First-principles data

| crystal | method | HSE06 site-to-site O 1s BE range (max − min) [eV] |
|---|---|---|
| Ruddlesden-Popper barium orthostannate | HSE06, with a core hole | 0.65 |